Simulation summary

According to HSE06, the Br_Te defect (site 2 of 2) in NbWSe3Te (P3m1) (1 out of 6) (remark: doubtful: it includes the strain energy of another functional's geometry) has a substitution energy E_sub of 0.37 eV.